1. Sc2MnAuC in #123: DFT-r2SCAN N(EF) including spin-orbit coupling 0.33 per eV per atom